formula & space group & system & theory & theoretical widest gap in the density of states around E$_{F}$ [eV] & theoretical energy gap between occupied and unoccupied states [eV] \\
\hline
Al$_{4}$MgO$_{7}$ & C2/c, monoclinic & neutral vacant Mg site (VMg), 48-atom simulation cell & DFT (PBEsol) & 4.014 & 0.094 \\